According to optPBE-vdW, TaNb$_2$WS$_2$O$_6$ (No. 8) (remark: doubtful: it includes the strain energy of another functional's geometry) has a ΔH$_{mix}$ relative to TaNb$_2$WS$_8$ (Imm2) and TaNb$_2$WO$_8$ (Imm2) of 9.544 meV per atom.